Relaxed structures from a DFT study of a Si dangling bond (backed by two Si and one Ge, a model of the Pb1 centre) near the interface of SiO2 on Si0.75Ge0.25(001) strained to Si

They can include metastable forms and reference structures, such as a clean host or a free molecule. Learned potentials proposed many of the starting structures, and made any amorphous part.

A reaction's end (Ge20H8NO69Si113, net moment 1 μB), relaxed in r2SCAN:
211
Lattice="10.8886 0 0 0 10.8886 0 0.5327 0.1803 30.2467" pbc="T T T"
O 2.807 8.222 0.131
O 8.324 2.732 0.234
Si 4.405 4.129 0.641
Si 1.647 7.127 0.575
Si 3.933 9.341 0.605
Si 1.284 1.316 0.702
Si 7.451 7.407 0.742
Si 9.146 9.128 0.732
Si 7.25 1.588 0.755
Si 9.436 3.806 0.818
Si 2.803 5.437 1.826
Si 2.83 0.068 1.949
Si 8.318 5.553 1.949
Si 5.576 8.23 1.922
Si 0.095 8.229 1.955
Si 5.688 2.792 2.053
Si 8.293 10.874 2.082
Si 0.041 2.639 2.164
Si 4.197 6.802 3.236
Si 4.212 1.429 3.313
Si 1.493 4.1 3.305
Si 1.469 9.585 3.324
Si 7 4.183 3.386
Si 9.694 6.833 3.36
Si 6.846 9.578 3.39
Si 9.609 1.307 3.505
Si 2.866 8.201 4.632
Si 2.87 2.788 4.694
Ge 0.132 5.439 4.746
Ge 5.526 5.477 4.724
Si 8.29 8.215 4.693
Ge 5.503 0.048 4.774
Si 8.307 2.786 4.765
Ge 0.122 10.851 4.823
Ge 1.513 1.426 6.136
Si 4.183 4.11 6.137
Ge 1.528 6.868 6.108
Ge 6.934 6.871 6.128
Si 4.146 9.528 6.122
Ge 6.923 1.442 6.156
Si 9.653 4.089 6.166
Si 9.603 9.509 6.171
Si 5.54 2.789 7.529
Si 11.006 2.756 7.54
Si 2.859 5.48 7.518
Si 8.291 5.461 7.506
Si 5.532 8.224 7.511
Si 10.996 8.185 7.511
Si 2.835 10.9 7.516
Si 8.285 10.92 7.524
Si 4.175 1.414 8.849
Si 9.63 1.4 8.898
Si 1.499 4.108 8.871
Si 6.935 4.116 8.886
Si 9.642 6.824 8.861
Si 4.189 6.863 8.892
Si 1.466 9.541 8.875
Si 6.905 9.571 8.87
Si 2.865 2.774 10.239
Si 8.285 8.2 10.192
Ge 5.513 10.944 10.247
Si 8.295 2.781 10.272
Ge 10.992 5.441 10.256
Ge 5.55 5.471 10.274
Si 2.833 8.224 10.267
Ge 10.981 10.887 10.281
Si 9.581 9.499 11.633
Ge 1.519 1.412 11.65
Ge 6.886 1.45 11.675
Si 4.182 4.105 11.671
Si 9.646 4.102 11.691
Ge 1.492 6.821 11.678
Ge 6.961 6.874 11.661
Si 4.15 9.603 11.66
Si 11.036 2.755 13.031
Si 10.914 8.136 13.014
Si 5.547 8.274 12.969
Si 8.208 10.857 12.969
Si 5.52 2.817 13.109
Si 2.873 5.444 13.08
Si 8.316 5.484 13.063
Si 2.84 10.946 13.104
Si 9.604 1.329 14.227
Si 4.249 6.928 14.333
Si 1.394 9.493 14.301
Si 1.521 4.059 14.447
Si 6.943 4.188 14.444
Si 6.865 9.564 14.413
Si 4.192 1.451 14.511
Si 9.609 6.828 14.504
Si 8.299 2.674 15.585
Si 10.866 10.8 15.595
Si 2.806 8.223 15.651
Ge 11.018 5.407 15.822
Ge 5.744 5.78 15.802
Si 8.242 8.264 15.809
Si 3.056 2.966 15.934
Ge 5.571 10.963 15.879
O 1.012 0.954 16.313
Si 4.176 4.661 17.043
Si 1.769 6.651 17.02
Si 7.279 1.246 17.111
Si 3.934 9.67 17.067
Si 9.375 9.818 17.104
O 2.496 2.488 17.457
Ge 6.874 7.223 17.471
O 8.347 0.11 17.629
Si 0.939 1.983 17.555
O 2.979 5.668 17.577
Si 10.612 3.928 17.655
H 2.989 10.587 17.758
H 9.222 3.72 18.076
O 1.047 7.361 18.305
O 6.744 2.099 18.393
O 4.956 4.085 18.356
O 9.913 9.055 18.462
Si 5.269 8.581 18.592
O 0.499 1.139 18.869
N 0.626 4.412 19.034
H 1.632 4.449 19.027
Si 6.256 3.474 19.088
O 9.532 6.467 19.08
Si 10.586 7.722 19.105
O 7.484 4.54 19.158
Si 7.953 6.094 19.349
O 5.911 9.828 19.466
O 4.653 7.539 19.717
H 11.131 4.915 19.814
Si 10.977 1.102 20.428
O 5.8 3.131 20.584
O 11.009 8.036 20.636
O 9.362 1.004 20.677
O 7.776 6.395 20.954
Si 5.632 10.355 20.977
O 0.739 10.623 21.013
O 4.694 0.772 21.054
O 0.642 2.403 21.179
O 3.241 2.905 21.261
Si 4.5 7.629 21.334
Si 4.726 2.332 21.477
Si 10.943 9.303 21.643
O 7.056 10.761 21.603
O 2.997 7.158 21.718
Si 8.616 0.139 21.842
O 1.557 4.833 21.79
O 4.86 9.157 21.767
Si 1.8 3.21 21.942
O 9.373 9.599 21.937
O 5.506 6.643 22.115
Si 7.014 6.136 22.372
Si 2.352 5.976 22.62
O 7.021 4.572 22.821
O 5.249 2.547 22.996
O 0.823 9 23.02
O 8.775 0.924 23.239
O 3.557 5.194 23.362
O 1.706 2.698 23.465
O 7.647 6.994 23.596
Si 6.266 3.518 23.807
O 1.413 6.589 23.778
H 2.161 3.177 24.166
Si 0.672 7.949 24.232
O 10.018 7.611 24.46
O 7.291 2.579 24.624
Si 8.146 1.208 24.692
O 5.432 4.368 24.908
Si 4.004 5.111 24.905
Si 8.549 7.2 24.926
O 7.221 10.826 25.138
O 4.113 6.585 25.543
O 2.833 4.213 25.587
O 1.293 8.552 25.577
O 9.385 1.439 25.705
O 8.629 5.798 25.748
O 7.994 8.393 25.883
O 5.471 8.854 25.943
H 2.788 10.554 26
Si 6.917 9.581 26.141
O 0.779 2.741 26.393
Si 4.58 7.681 26.642
Si 2.135 9.416 26.655
Si 10.18 2.251 26.848
Si 2.062 3.596 26.868
O 9.343 3.603 27.191
Si 8.949 5.18 27.212
O 3.271 8.407 27.264
O 3.115 2.626 27.612
O 6.953 10.21 27.641
O 5.274 4.186 27.659
O 1.657 4.826 27.824
O 5.438 6.863 27.759
O 1.129 9.977 27.794
O 10.184 6.032 27.864
O 5.391 1.475 27.952
O 10.37 1.205 28.077
O 7.612 5.345 28.1
Si 4.579 2.838 28.259
Si 6.026 5.466 28.342
Si 6.166 0.257 28.704
Si 0.572 5.568 28.762
Si 11.04 10.793 28.792
O 9.926 9.776 29.4
O 1.348 6.787 29.49
O 5.104 10.219 29.507
H 7.703 7.356 29.552
O 7.222 0.959 29.698
O 4.446 3.122 29.849
O 10.899 4.496 29.824
O 5.75 5.398 29.943
H 2.338 2.454 29.972
O 0.964 0.383 30.099

A reaction's end (Ge20H8NO69Si113, net moment 1 μB), relaxed in r2SCAN:
211
Lattice="10.8886 0 0 0 10.8886 0 0.5327 0.1803 30.2467" pbc="T T T"
O 2.827 8.208 0.14
O 8.341 2.719 0.239
Si 4.416 4.131 0.643
Si 1.67 7.116 0.597
Si 3.948 9.327 0.631
Si 1.3 1.293 0.714
Si 7.264 1.579 0.766
Si 9.453 3.788 0.838
Si 7.468 7.39 0.765
Si 9.156 9.115 0.752
Si 2.824 5.428 1.848
Si 5.592 8.214 1.943
Si 2.841 0.048 1.971
Si 8.336 5.533 1.97
Si 0.108 8.214 1.969
Si 5.697 2.783 2.055
Si 8.304 10.861 2.097
Si 0.058 2.617 2.176
Si 4.229 1.415 3.323
Si 1.515 4.079 3.316
Si 4.215 6.789 3.261
Si 1.484 9.563 3.345
Si 7.015 4.162 3.401
Si 9.714 6.816 3.377
Si 6.865 9.561 3.408
Si 9.623 1.291 3.522
Si 2.889 2.77 4.704
Ge 5.544 5.457 4.743
Si 2.881 8.181 4.653
Si 8.309 8.197 4.703
Ge 5.517 0.029 4.788
Si 8.321 2.767 4.781
Ge 0.149 5.415 4.758
Ge 0.136 10.829 4.84
Ge 1.537 1.404 6.149
Ge 1.546 6.841 6.13
Ge 6.959 6.853 6.146
Si 4.162 9.507 6.141
Ge 6.94 1.419 6.177
Si 4.2 4.086 6.154
Si 9.672 4.066 6.184
Si 9.618 9.484 6.187
Si 5.551 2.764 7.548
Si 2.876 5.446 7.537
Si 8.312 5.436 7.521
Si 5.548 8.2 7.526
Si 11.006 8.158 7.526
Si 2.855 10.876 7.533
Si 8.299 10.887 7.542
Si 0.134 2.725 7.553
Si 4.194 1.386 8.874
Si 9.643 1.373 8.909
Si 1.523 4.065 8.887
Si 6.959 4.086 8.894
Si 4.207 6.835 8.902
Si 9.652 6.804 8.883
Si 1.485 9.513 8.88
Si 6.923 9.538 8.892
Si 8.293 8.17 10.22
Si 2.885 2.738 10.268
Si 8.307 2.747 10.276
Ge 5.57 5.436 10.28
Ge 11.002 5.395 10.252
Si 2.852 8.2 10.26
Ge 10.987 10.847 10.286
Ge 5.532 10.912 10.269
Ge 1.529 1.363 11.667
Ge 6.912 1.419 11.703
Si 4.225 4.062 11.691
Si 9.652 4.064 11.693
Ge 1.518 6.778 11.653
Ge 6.967 6.837 11.694
Si 9.589 9.47 11.657
Si 4.159 9.568 11.67
Si 11.032 2.72 13.025
Si 10.917 8.067 12.977
Si 5.541 8.243 12.992
Si 8.238 10.829 13.005
Si 5.538 2.775 13.15
Si 2.915 5.424 13.052
Si 8.322 5.42 13.08
Si 2.848 10.885 13.117
Si 9.624 1.309 14.273
Si 1.4 9.389 14.265
Si 1.569 4.033 14.38
Si 4.24 6.899 14.363
Si 6.869 9.532 14.427
Si 4.185 1.408 14.527
Si 6.968 4.139 14.5
Si 9.62 6.788 14.486
Si 10.879 10.69 15.539
Si 8.349 2.656 15.726
Si 2.773 8.163 15.702
Ge 11.093 5.393 15.78
Ge 5.733 5.738 15.819
Si 8.253 8.214 15.794
Si 3.05 2.959 15.9
Ge 5.551 10.913 15.908
O 1.165 0.68 16.308
Si 10.207 3.495 16.878
Si 4.183 4.601 17.063
Si 1.791 6.559 17.109
Si 3.906 9.63 17.103
Si 9.392 9.758 17.07
Si 7.273 1.153 17.157
Si 0.904 1.849 17.369
O 2.371 2.533 17.413
Ge 6.85 7.221 17.456
O 2.989 5.579 17.659
O 8.358 10.91 17.658
H 3 10.545 17.847
O 4.984 3.968 18.342
O 1.031 7.139 18.441
O 10.004 9.013 18.415
O 6.837 2.039 18.474
Si 5.284 8.581 18.607
N 10.114 3.897 18.737
O 0.36 1.202 18.76
H 10.016 4.91 18.892
Si 6.297 3.433 19.092
O 7.526 4.527 19.111
H 9.321 3.459 19.205
H 10.954 3.617 19.246
O 9.485 6.486 19.176
Si 10.596 7.706 19.156
Si 7.865 6.13 19.365
O 5.924 9.859 19.445
O 4.737 7.546 19.777
Si 10.992 1.184 20.352
O 5.869 3.163 20.612
O 9.399 1.18 20.715
O 11.014 8.121 20.661
O 0.74 2.579 20.87
Si 5.655 10.422 20.942
O 4.687 0.823 21.005
O 7.676 6.37 20.97
O 0.76 10.732 20.97
O 3.297 2.994 21.256
Si 4.54 7.697 21.383
Si 4.759 2.37 21.474
O 7.075 10.895 21.53
O 1.588 4.958 21.623
Si 10.955 9.415 21.631
O 3.014 7.285 21.734
Si 8.62 0.271 21.84
Si 1.823 3.345 21.809
O 4.927 9.229 21.778
O 9.387 9.737 21.89
O 5.484 6.702 22.232
Si 6.983 6.148 22.431
Si 2.322 6.073 22.555
O 6.992 4.585 22.874
O 5.254 2.536 23.004
O 0.818 9.135 23.018
O 8.731 1.016 23.257
O 1.53 2.807 23.296
O 3.467 5.242 23.339
O 7.688 7.004 23.606
O 1.317 6.663 23.664
Si 6.225 3.526 23.849
H 1.946 3.217 24.063
Si 0.664 8.041 24.2
O 10.007 7.756 24.467
Si 8.105 1.231 24.73
O 7.233 2.597 24.697
O 5.341 4.386 24.894
Si 3.916 5.136 24.885
Si 8.574 7.239 24.946
O 7.201 10.82 25.129
O 2.746 4.218 25.538
O 4.041 6.6 25.54
O 1.358 8.582 25.53
O 9.348 1.445 25.735
O 8.716 5.829 25.742
O 7.966 8.394 25.91
O 5.448 8.848 25.932
H 2.805 10.592 26.041
Si 6.888 9.583 26.149
O 0.766 2.711 26.384
Si 4.552 7.682 26.642
Si 2.141 9.441 26.662
Si 10.166 2.25 26.872
Si 2.04 3.588 26.854
O 9.356 3.622 27.197
Si 8.974 5.203 27.221
O 3.262 8.424 27.282
O 3.124 2.638 27.573
O 5.29 4.176 27.646
O 6.929 10.218 27.64
O 5.415 6.851 27.739
O 1.638 4.812 27.813
O 1.09 9.976 27.767
O 10.193 6.046 27.904
O 5.377 1.47 27.968
O 10.356 1.206 28.098
O 7.608 5.375 28.057
Si 4.575 2.843 28.256
Si 6.026 5.465 28.33
Si 6.16 0.259 28.726
Si 0.584 5.559 28.788
Si 11.031 10.787 28.803
O 9.925 9.768 29.414
O 1.384 6.764 29.504
O 5.112 10.213 29.531
H 7.717 7.338 29.575
O 7.232 0.962 29.698
O 4.43 3.143 29.839
O 10.914 4.479 29.838
O 5.764 5.392 29.931
H 2.355 2.429 29.98
O 0.987 0.365 30.09

A reaction's end (Ge20H8NO69Si113, net moment 1 μB), relaxed in r2SCAN:
211
Lattice="10.8886 0 0 0 10.8886 0 0.5327 0.1803 30.2467" pbc="T T T"
O 2.81 8.221 0.135
O 8.327 2.731 0.238
Si 4.408 4.129 0.644
Si 1.65 7.127 0.578
Si 3.936 9.341 0.608
Si 1.286 1.315 0.705
Si 7.454 7.407 0.745
Si 9.149 9.128 0.736
Si 7.253 1.587 0.759
Si 9.439 3.806 0.821
Si 2.805 5.437 1.83
Si 5.579 8.229 1.926
Si 2.832 0.068 1.953
Si 8.32 5.552 1.953
Si 0.097 8.229 1.958
Si 5.69 2.792 2.056
Si 8.296 10.873 2.086
Si 0.044 2.639 2.167
Si 4.199 6.802 3.24
Si 4.214 1.429 3.316
Si 1.496 4.1 3.309
Si 1.472 9.585 3.327
Si 7.002 4.182 3.389
Si 9.697 6.833 3.364
Si 6.848 9.578 3.394
Si 9.612 1.307 3.508
Si 2.868 8.201 4.636
Si 2.873 2.788 4.697
Ge 0.134 5.439 4.75
Ge 5.529 5.477 4.728
Si 8.292 8.215 4.697
Ge 5.506 0.048 4.777
Si 8.31 2.786 4.768
Ge 0.125 10.851 4.826
Ge 1.516 1.425 6.139
Si 4.186 4.11 6.141
Ge 1.53 6.867 6.112
Ge 6.937 6.871 6.132
Si 4.148 9.528 6.126
Ge 6.926 1.442 6.159
Si 9.655 4.089 6.169
Si 9.606 9.509 6.174
Si 5.543 2.789 7.533
Si 11.009 2.756 7.543
Si 2.861 5.48 7.522
Si 8.293 5.46 7.509
Si 5.535 8.224 7.514
Si 10.999 8.185 7.515
Si 2.838 10.9 7.52
Si 8.287 10.92 7.528
Si 4.178 1.414 8.852
Si 9.632 1.4 8.902
Si 1.501 4.108 8.874
Si 6.937 4.116 8.889
Si 9.644 6.824 8.864
Si 4.191 6.863 8.895
Si 1.469 9.541 8.878
Si 6.908 9.571 8.873
Si 2.867 2.774 10.242
Si 8.287 8.2 10.196
Si 8.298 2.781 10.276
Ge 10.995 5.441 10.259
Ge 5.552 5.471 10.277
Si 2.836 8.224 10.27
Ge 5.516 10.944 10.251
Ge 10.983 10.887 10.284
Si 9.584 9.499 11.636
Ge 1.521 1.411 11.653
Ge 6.889 1.449 11.678
Si 4.184 4.105 11.675
Si 9.649 4.102 11.694
Ge 1.495 6.821 11.681
Ge 6.963 6.873 11.664
Si 4.153 9.603 11.664
Si 11.038 2.754 13.034
Si 10.916 8.136 13.017
Si 5.549 8.274 12.972
Si 8.211 10.857 12.972
Si 5.522 2.817 13.112
Si 2.875 5.444 13.084
Si 8.319 5.483 13.066
Si 2.842 10.946 13.107
Si 9.607 1.329 14.231
Si 4.251 6.927 14.336
Si 1.397 9.492 14.304
Si 6.946 4.188 14.448
Si 6.867 9.564 14.416
Si 4.195 1.451 14.515
Si 1.524 4.059 14.451
Si 9.612 6.828 14.508
Si 8.302 2.674 15.588
Si 10.868 10.799 15.598
Si 2.808 8.223 15.654
Ge 11.021 5.407 15.825
Ge 5.747 5.78 15.805
Si 8.244 8.264 15.812
Si 3.059 2.965 15.937
Ge 5.574 10.962 15.882
O 1.014 0.953 16.315
Si 4.178 4.66 17.046
Si 1.772 6.65 17.024
Si 7.281 1.246 17.114
Si 3.936 9.67 17.07
Si 9.377 9.817 17.107
O 2.499 2.486 17.46
Ge 6.876 7.223 17.475
O 8.35 0.109 17.632
Si 0.942 1.983 17.557
O 2.982 5.668 17.581
Si 10.615 3.928 17.658
H 2.991 10.589 17.76
H 9.226 3.724 18.082
O 1.049 7.362 18.308
O 6.747 2.099 18.395
O 4.958 4.083 18.36
O 9.915 9.055 18.465
Si 5.272 8.581 18.596
O 0.5 1.139 18.871
N 0.629 4.412 19.036
H 1.635 4.446 19.034
Si 6.258 3.474 19.091
O 9.534 6.466 19.082
Si 10.588 7.721 19.108
O 7.486 4.54 19.159
Si 7.955 6.094 19.351
O 5.913 9.829 19.469
O 4.658 7.539 19.721
H 11.133 4.912 19.819
Si 10.98 1.103 20.43
O 5.805 3.131 20.587
O 11.01 8.035 20.639
O 9.365 1.007 20.681
O 7.779 6.395 20.956
Si 5.635 10.357 20.98
O 0.741 10.622 21.014
O 4.695 0.773 21.056
O 0.649 2.402 21.18
O 3.246 2.909 21.266
Si 4.504 7.63 21.338
Si 4.73 2.333 21.48
Si 10.944 9.303 21.645
O 7.058 10.765 21.605
O 3.001 7.158 21.721
Si 8.619 0.14 21.845
O 1.559 4.834 21.792
O 4.864 9.158 21.77
Si 1.804 3.212 21.945
O 9.374 9.599 21.937
O 5.51 6.644 22.12
Si 7.018 6.136 22.375
Si 2.355 5.977 22.623
O 7.025 4.573 22.825
O 5.254 2.545 23
O 0.822 9.001 23.023
O 8.778 0.923 23.243
O 3.559 5.194 23.366
O 1.708 2.7 23.468
O 7.653 6.994 23.598
Si 6.27 3.518 23.81
O 1.416 6.591 23.78
H 2.163 3.179 24.169
Si 0.675 7.951 24.235
O 10.023 7.61 24.468
O 7.296 2.58 24.628
Si 8.15 1.208 24.696
O 5.434 4.367 24.911
Si 4.007 5.111 24.908
Si 8.553 7.2 24.93
O 7.223 10.827 25.143
O 4.117 6.585 25.546
O 2.836 4.213 25.59
O 1.298 8.556 25.578
O 9.389 1.438 25.708
O 8.63 5.797 25.752
O 7.996 8.393 25.886
O 5.473 8.854 25.948
H 2.794 10.556 26.009
Si 6.919 9.581 26.144
O 0.783 2.741 26.396
Si 4.584 7.681 26.646
Si 2.139 9.416 26.659
Si 10.184 2.25 26.851
Si 2.066 3.596 26.872
O 9.346 3.603 27.193
Si 8.953 5.179 27.216
O 3.274 8.405 27.268
O 3.119 2.625 27.614
O 6.957 10.209 27.645
O 5.279 4.185 27.663
O 1.661 4.825 27.828
O 5.442 6.862 27.762
O 1.132 9.976 27.798
O 10.188 6.031 27.866
O 5.394 1.474 27.956
O 10.373 1.204 28.08
O 7.617 5.344 28.105
Si 4.582 2.837 28.262
Si 6.03 5.466 28.345
Si 6.169 0.256 28.708
Si 0.575 5.568 28.765
Si 11.042 10.792 28.795
O 9.928 9.775 29.403
O 1.351 6.786 29.494
O 5.107 10.218 29.511
H 7.705 7.356 29.556
O 7.224 0.958 29.703
O 10.9 4.497 29.827
O 4.449 3.122 29.852
O 5.753 5.397 29.947
H 2.34 2.452 29.973
O 0.965 0.381 30.104

A reaction's end (Ge20H8NO69Si113, net moment 1 μB), relaxed in r2SCAN:
211
Lattice="10.8886 0 0 0 10.8886 0 0.5327 0.1803 30.2467" pbc="T T T"
O 2.84 8.186 0.167
O 8.209 2.805 0.368
Si 1.248 1.229 0.604
Si 4.452 4.147 0.63
Si 1.683 7.088 0.599
Si 3.958 9.31 0.634
Si 7.211 1.575 0.801
Si 9.381 3.856 0.84
Si 7.435 7.357 0.807
Si 9.137 9.051 0.781
Si 2.799 0.038 1.929
Si 2.859 5.439 1.852
Si 0.103 8.174 1.981
Si 5.581 8.216 1.973
Si 0.058 2.63 2.068
Si 5.644 2.765 2.085
Si 8.295 5.54 2.05
Si 8.304 10.853 2.076
Si 4.166 1.404 3.322
Si 1.508 4.07 3.275
Si 4.207 6.799 3.288
Si 1.465 9.56 3.333
Si 6.965 4.151 3.43
Si 9.699 6.818 3.416
Si 6.865 9.573 3.413
Si 9.629 1.32 3.465
Si 2.853 2.773 4.709
Si 2.865 8.195 4.662
Si 8.298 8.215 4.73
Ge 5.496 0.039 4.778
Si 8.316 2.765 4.769
Ge 0.152 5.404 4.752
Ge 5.522 5.465 4.772
Ge 0.118 10.855 4.812
Ge 1.53 6.848 6.127
Si 4.151 9.523 6.144
Ge 1.503 1.415 6.152
Ge 6.924 1.428 6.165
Si 4.17 4.096 6.161
Si 9.66 4.071 6.176
Ge 6.941 6.863 6.156
Si 9.61 9.519 6.188
Si 5.544 2.782 7.543
Si 2.86 5.471 7.548
Si 8.305 5.451 7.52
Si 5.538 8.219 7.534
Si 11.001 8.182 7.523
Si 2.839 10.899 7.53
Si 8.284 10.915 7.548
Si 11.004 2.746 7.565
Si 4.178 1.411 8.868
Si 9.624 1.399 8.925
Si 1.501 4.098 8.899
Si 6.942 4.112 8.898
Si 9.646 6.822 8.877
Si 4.197 6.858 8.916
Si 1.473 9.541 8.888
Si 6.909 9.564 8.896
Si 8.29 8.192 10.218
Si 2.874 2.77 10.27
Si 8.288 2.78 10.3
Ge 10.996 5.441 10.275
Ge 5.567 5.468 10.295
Si 2.844 8.233 10.281
Ge 5.517 10.944 10.268
Ge 10.989 10.89 10.298
Si 9.586 9.507 11.646
Ge 1.522 1.41 11.686
Ge 6.874 1.452 11.708
Si 4.204 4.101 11.696
Si 9.648 4.102 11.708
Ge 1.502 6.832 11.682
Ge 6.971 6.867 11.698
Si 4.157 9.609 11.686
Si 10.929 8.152 13.017
Si 5.554 8.281 12.994
Si 8.215 10.863 12.985
Si 11.027 2.759 13.059
Si 2.895 5.466 13.073
Si 8.332 5.471 13.101
Si 2.852 10.95 13.143
Si 5.516 2.817 13.168
Si 9.595 1.325 14.257
Si 1.408 9.487 14.328
Si 1.536 4.095 14.432
Si 4.258 6.929 14.355
Si 6.875 9.574 14.431
Si 6.966 4.168 14.493
Si 9.642 6.846 14.506
Si 4.163 1.468 14.585
Si 10.888 10.808 15.611
Si 8.36 2.696 15.706
Si 2.798 8.197 15.687
Ge 11.077 5.468 15.848
Ge 5.761 5.781 15.811
Si 8.273 8.271 15.807
Ge 5.575 10.964 15.91
Si 2.989 3.018 15.984
O 1.02 0.982 16.333
Si 10.019 3.694 16.99
Si 4.213 4.653 17.074
Si 1.825 6.63 17.136
Si 3.95 9.647 17.076
Si 9.42 9.799 17.119
Si 7.296 1.203 17.166
Si 0.751 2.081 17.501
O 2.256 2.714 17.484
Ge 6.938 7.206 17.472
O 3.044 5.663 17.66
O 8.369 10.95 17.666
H 3.021 10.564 17.795
O 5.081 4.06 18.319
O 6.813 2.054 18.479
O 1.139 7.297 18.456
O 10.001 9.024 18.45
Si 5.338 8.592 18.576
O 11.193 1.228 18.806
Si 6.383 3.493 19.082
O 7.661 4.51 19.088
O 9.634 6.467 19.185
Si 10.662 7.735 19.193
Si 8.049 6.084 19.334
O 5.95 9.894 19.392
O 4.748 7.585 19.743
Si 10.957 1.243 20.401
O 5.906 3.306 20.6
O 11.06 8.176 20.7
O 9.374 1.175 20.791
O 4.788 0.941 20.911
O 0.736 2.61 20.916
O 7.715 6.433 20.899
Si 5.66 10.479 20.879
O 0.755 10.792 21.024
O 3.331 3.035 21.295
Si 4.528 7.793 21.339
Si 4.821 2.464 21.443
O 7.089 10.79 21.533
O 1.616 4.99 21.645
O 3.035 7.303 21.708
O 4.796 9.357 21.68
Si 11.001 9.457 21.69
Si 1.833 3.373 21.814
Si 8.609 0.24 21.889
O 9.433 9.739 22.003
O 5.553 6.927 22.225
Si 7.046 6.351 22.378
Si 2.377 6.092 22.551
O 6.959 4.825 22.913
O 5.391 2.594 22.957
O 0.881 9.161 23.077
O 8.615 0.987 23.303
O 1.552 2.853 23.316
O 3.543 5.267 23.32
O 7.838 7.246 23.477
O 1.421 6.686 23.704
Si 6.262 3.667 23.805
H 2.002 3.259 24.064
Si 0.792 8.065 24.263
O 7.434 2.903 24.607
O 10.155 7.717 24.606
Si 8.03 1.402 24.736
Si 8.574 7.761 24.826
O 5.3 4.303 24.93
Si 3.926 5.132 24.88
O 6.802 0.443 25.231
O 8.172 9.252 25.306
H 8.825 4.036 25.461
O 2.685 4.305 25.543
O 4.199 6.587 25.504
H 10.361 4.623 25.556
O 1.55 8.56 25.587
O 9.291 1.472 25.728
O 5.683 8.795 25.858
Si 6.87 9.905 26.02
N 9.505 4.476 26.071
O 8.187 6.856 26.109
O 0.8 2.579 26.374
H 2.749 10.579 26.478
Si 4.816 7.618 26.591
Si 1.981 3.583 26.829
Si 10.355 1.776 26.903
Si 2.3 9.236 26.863
Si 8.941 5.758 27.025
O 3.563 8.321 27.302
O 10.833 0.334 27.458
O 3.137 2.736 27.556
O 6.944 10.287 27.599
O 5.423 4.107 27.662
O 5.665 6.77 27.682
O 1.441 4.769 27.767
O 10.216 6.358 27.851
O 5.291 1.436 28.024
O 7.789 5.204 28.042
H 9.167 3.229 28.132
O 9.676 2.421 28.21
O 1.371 9.278 28.189
Si 4.575 2.859 28.263
Si 6.198 5.38 28.319
Si 6.156 0.259 28.729
Si 11.383 5.641 28.74
Si 11.192 10.35 28.76
O 9.934 9.571 29.423
O 1.448 6.686 29.515
O 5.167 10.149 29.538
H 7.715 7.295 29.613
O 7.2 0.986 29.714
O 4.38 3.201 29.837
O 10.649 4.659 29.777
H 2.35 2.323 29.858
O 5.895 5.335 29.922
O 0.904 0.321 29.991
